A surface Al atom (bonded to F and 3 N; 1.7 Å below the adsorbate-free surface's top heavy atom; one of 2 alike) beside reacted HBr (split into Br (on Al) and H (on F)) on (0001)-oriented AlN with three-quarters of a monolayer of fluorine atoms, referenced to the topmost aluminum layer (θ = 1.00 nm⁻²) was studied in r²SCAN ΔSCF on r²SCAN+rVV10 geometries (remark: its lab check passed, but had no case like this; the slab has an unscreened polarization field; the slab's own field lowers the top's lines by roughly 0.55 eV against the substrate's; its calibration, in a metal, may not carry over; other products may be lower), where its core-level Al 2p3/2 binding energy (from the vacuum level of the adsorbate-free surface, calibrated to one measured line) equals 79.78 eV.